Simulation summary

LAK on r2SCAN geometries gives a Ga atom (bonded to 4 O; 3.02 Å from the defect) at an O vacancy (charge +2; the missing O was bonded to 2 In and 2 Ga; nearest metals In at 2.3 Å, Ga at 2.5 Å, In at 2.6 Å, Ga at 3.0 Å and Ga at 3.3 Å) in a-InGaZnO4 (low density, 5.53 g/cc) (remark: such values missed their lab check; a learned potential made the glass) a ⁷¹Ga C_Q of 21.8 MHz.